Computed values

Within DFT (r2SCAN), BaVSbO6 (P-31c) is found to have a position of the strongest infrared absorption band of 289 cm⁻¹, an intensity of the strongest IR band of 2784 km/mol, a total intensity of the IR-active modes of 9444 km/mol and a maximum polar LO phonon wavenumber of 705 cm⁻¹. Ag2SeO3 (P21/c) was studied in DFT (r2SCAN), where its position of the strongest infrared absorption band equals 644 cm⁻¹, its intensity of the strongest IR band equals 686 km/mol, its total intensity of the IR-active modes equals 2345 km/mol and its maximum polar LO phonon wavenumber equals 757 cm⁻¹.